Simulation summary

| Compound | Symmetry | Functional | Remark | Result |
|---|---|---|---|---|
| B8 BeS | - | HSE06+D3(BJ) | doubtful: it includes the strain energy of another functional's geometry | energy difference ΔE with respect to the wurtzite phase 492.9 meV/atom |
| Mg3NbIr4 | P4/mmm | BEEF-vdW | - | cell volume per atom 16 Å^3/atom |
| V2CuGa | Pmmm | optPBE-vdW | - | ΔH_f -0.1 eV atom⁻¹ |
| As1 Mn3 Rh1 | P-4m2 | LDA+SOC | - | net spin moment 0.0 μB per atom |
| Nb1 Rh1 | P4/mmm | BEEF-vdW | without LO-TO splitting | highest phonon wavenumber at q = 0 (without LO–TO splitting) 214 1/cm |
| ordered Sn0.375Ge0.625 | R3m | r2SCAN-L | - | mean density of states in a window of roughly ±0.2 eV centred on E_F 0.099 states/eV per atom |
| H2 I1 Na1 | P21/m | SCAN+rVV10 | - | electron effective mass 0.53 m_0 |
| B1 Ba2 Cl1 O3 | P-3m1 | DFT (r2SCAN) | - | cell volume per atom 20 Å^3/atom |
| In2AlBP4 | Amm2 | GFN1-xTB (tight binding) | without LO-TO splitting | highest phonon wavenumber at q = 0 (without LO–TO splitting) 517 1/cm |
| ordered LuIn0.5Ga0.5N2 | Amm2 | DFT (LDA) | - | compression modulus 147 GPa |
| C1 Ge5 Si1 Sn1 | Cm | HISS | - | mixing energy relative to SnSi6C and SnGe6C in the Cm structure 14.97 meV/atom |
| C1 Sb1 Ti2 | P63/mmc | DFT (LDA) | - | calculated E_gap 0.0 eV |